Computed values

Within DFT (PBEsol), the band of the O-H stretch of weakly hydrogen-bonded OH bonded to Si (one mode per cell) at the reacting site after the step O-SiMe3* + Sn(NMe2)4 → O-Sn(NMe2)3* + SiMe3(NMe2) (earlier: SiMe3(NMe2) binds at O-H and loses NMe2 as HNMe2) on OH-terminated α-cristobalite SiO2(101) with 4.9 single Si-OH groups per nm² (1.6 nm² cell) (remark: such values missed their lab check in r2SCAN+rVV10; the product may have lower forms) is found to have a harmonic wavenumber of 3498 cm-1.